r2SCAN+rVV10 gives the reaction SiH4(g) → SiH3* + H* (dissociative adsorption) at the two atoms of one dimer (bare Ge and bare Ge) on clean Ge(001)-(2×1) surface (surface supercell of 2.56 nm²) a d_Si-Ge (new bond, final state) of 2.37 Å and a d_H-Ge (new bond, final state) of 1.54 Å.

r2SCAN+rVV10 gives the reaction SiHCl3(g) → SiHCl2* + Cl* (dissociative adsorption) at neighbouring atoms of two dimers in one row (bare Ge and bare Ge) on otherwise H-covered Si(001) with a (2×1) reconstruction (surface supercell of 2.36 nm²) a d_Si-Ge (new bond, final state) of 2.38 Å and a d_Cl-Ge (new bond, final state) of 2.20 Å.